Calculated properties

- α-FeSi2(110) surface, film thickness 7.6 Å: PBEsol surface energy 2.04 J/m²
- orthorhombic Ta5NbW6(001) surface (space group Immm), film thickness 13.6 Å: LDA (remark: doubtful: it includes the strain energy of another functional's geometry) surface energy 3.50 J/m²